Calculated properties

| crystal | space group | case | theory | ionization potential (IP) [eV] |
|---|---|---|---|---|
| Sr<sub>5</sub>Ta<sub>4</sub>O<sub>15</sub> | P-3m1, no. 164 | (0001) face | r²SCAN+rVV10 | 5.30 |
| AlHfTe<sub>3</sub> | R-3, no. 148 | (0001) face | DFT (r2SCAN) | 5.12 |